{"formula": "KNaCu2Te2 (potassium sodium copper telluride)", "sg": "P-3m1", "xc": "PBEsol+SOC", "direction-averaged hole mass mh (harmonic mean) [m0]": 0.121}